Computed values

rev-vdW-DF2 gives the reaction N2O* → N2* + O* on Ru(0001) precovered with 1.9 (Cp) per nm² (1.59 nm² cell) a N-O distance in the transition state (breaking bond) of 1.68 Å, a magnitude of the transition state's imaginary frequency (rigid slab) of 431 cm-1, a net Bader charge on the adsorbate in the transition state of -1.31 e and a zero-point correction to the forward barrier of -0.03 eV.
rev-vdW-DF2 gives the reaction N2O* → N2* + O* on Ir(111) precovered with 1.9 hfac per nm² (1.61 nm² cell, hfac: hexafluoroacetylacetonate) a N-O distance in the transition state (breaking bond) of 1.51 Å, a magnitude of the transition state's imaginary frequency (rigid slab) of 435 cm-1, a net Bader charge on the adsorbate in the transition state of -0.69 e and a zero-point correction to the forward barrier of -0.04 eV.